DFT results

According to transition-state theory on optB88-vdW//r2SCAN+rVV10 (no better than guessing on published processes), the initial uptake of MoCl5 after the inhibitor trimethoxy(propyl)silane (100 Pa; a layer with a one-molecule gap in each cell wherever it stays) on clean Pt(111) surface versus an a-SiO2 surface with 4.1 OH groups per nm² (precursor at 10 Pa) (remark: r2SCAN+rVV10 missed its lab check on sticking probabilities; first steps on ideal surfaces, not a film's selectivity; one patch of a glass that a learned potential made; the limits are for a further step that takes 1 s or no time; the slab has a lower form; this approach missed its lab check on selectivity; uptake on Pt(111) is rough; uptake on SiO2 may be too low) has a minimum log10 ratio of the uptake rate on Pt(111) to that on SiO2 at 550 °C of -2.0 and an upper end of the range of log10(rate on Pt(111) / rate on SiO2) for uptake at 550 °C of 1.0.